| Compound | System | Method | Remark | Bond dissociation energy at 0 K [eV] |
|---|---|---|---|---|
| the gas-phase dissociation GeF2(NH2) → GeF2 + NH2 | - | CCSD(T)//ωB97X-D3(BJ) | not checked against measurements | 1.35 |
| Cl atom loss from gaseous AlFCl2 to form AlFCl | - | B2GP-PLYP-D3(BJ)//ωB97X-D3(BJ) | not checked against measurements | 4.90 |
| gas-phase dissociation SiF(OMe)3 → SiF(OMe)2 + OCH3 | - | ωB97M-V//ωB97X-D3(BJ) | not checked against measurements | 5.35 |
| gas-phase dissociation WCp(CO)(NO) → WCp(NO) + CO | - | ωB97M-V//ωB97X-D3(BJ) | not checked against measurements; far from the other functionals; the double hybrid and the other functionals disagree; a ground state's spin is unsure; spin-contaminated | 2.26 |
| gas-phase dissociation Cu(acac)(N2) → Cu(acac) + N2 | acac: acetylacetonato | ωB97M-V//ωB97X-D3(BJ) | not checked against measurements | 0.64 |
| gas-phase dissociation tfac → CH3C(O)CHCO + CF3 | parent molecule: the neutral radical of the trifluoroacetylacetonato ligand | PBE0-D3(BJ)//ωB97X-D3(BJ) | not checked against measurements | 1.16 |
| gas-phase dissociation SiMe3(OH) → SiMe3 + OH | - | B2GP-PLYP-D3(BJ)//ωB97X-D3(BJ) | not checked against measurements | 5.55 |
| gas-phase dissociation Hf(MeCp)Me → Hf(MeCp) + CH3 | - | r2SCAN-D4//ωB97X-D3(BJ) | not checked against measurements | 2.98 |
| F atom loss from gaseous CH2FCHF2 to form CHF2CH2 | parent molecule: 1,1,2-trifluoroethane | ωB97M-V//ωB97X-D3(BJ) | not checked against measurements | 4.76 |
| gas-phase dissociation BMe2(OCH2CF3) → BMe2 + OCH2CF3 | - | r2SCAN-D4//ωB97X-D3(BJ) | not checked against measurements | 5.55 |
| gas-phase dissociation Si(OMe)(OEt) → Si(OMe) + OEt | - | PBE0-D3(BJ)//ωB97X-D3(BJ) | not checked against measurements; a structure keeps a stray imaginary mode | 4.50 |
| gas-phase dissociation StBu → (CH3)2CS + CH3 | parent molecule: tert-butanethiyl radical | CCSD(T)//ωB97X-D3(BJ) | not checked against measurements | 1.35 |
| gas-phase dissociation Y(vinyl)Cl2 → YCl2 + C2H3 | - | B2GP-PLYP-D3(BJ)//ωB97X-D3(BJ) | not checked against measurements | 3.47 |
| SrCl → Sr + Cl (gas phase) | - | ωB97M-V//ωB97X-D3(BJ) | not checked against measurements | 4.15 |
| the gas-phase dissociation PBr2 → PBr + Br | - | PBE0-D3(BJ)//ωB97X-D3(BJ) | not checked against measurements | 2.75 |
| H atom loss from gaseous HfH2F2 to form HfHF2 | - | r2SCAN-D4//ωB97X-D3(BJ) | not checked against measurements | 3.32 |
| gas-phase dissociation InMe(SMe) → InMe + SMe | - | ωB97M-V//ωB97X-D3(BJ) | not checked against measurements | 1.55 |
| gas-phase dissociation AlH2(iBu) → AlH(iBu) + H | - | ωB97M-V//ωB97X-D3(BJ) | not checked against measurements | 3.66 |
| dissociation of gaseous HfCl3(O2CH) into HfCl3 and O2CH | - | ωB97M-V//ωB97X-D3(BJ) | not checked against measurements | 5.68 |
| F atom loss from gaseous RuF3(OH) to form RuF2(OH) | - | PBE0-D3(BJ)//ωB97X-D3(BJ) | not checked against measurements; a ground state's spin is unsure | 3.47 |
| the gas-phase dissociation GaF3(OMe2) → GaF3 + Me2O | - | r2SCAN-D4//ωB97X-D3(BJ) | not checked against measurements | 1.32 |
| I atom loss from gaseous BHI2 to form BHI | - | B2GP-PLYP-D3(BJ)//ωB97X-D3(BJ) | not checked against measurements | 3.50 |
| the gas-phase dissociation HCOCl → ClCO + H | - | B2GP-PLYP-D3(BJ)//ωB97X-D3(BJ) | not checked against measurements | 3.78 |
| gas-phase dissociation VMe2 → VMe + CH3 | - | ωB97M-V//ωB97X-D3(BJ) | not checked against measurements | 2.47 |